Calculated properties

Task: estimate the DFT (PBEsol) result for TaZrN2 (P-62m, no. 189).
Answer: DOS within ~0.4 eV of E_F 0.498 states/eV per atom, shear modulus (VRH average) 179.7 GPa, Hill-averaged Young's modulus 447.4 GPa, elastic modulus C11 528.8 GPa, elastic modulus C12 187.8 GPa and elastic modulus C13 116.7 GPa

Task: estimate the hybrid DFT (HSE06) result for PdPt5Ge3 (Amm2, no. 38).
Answer: DOS within ~0.4 eV of E_F 0.170 states/eV per atom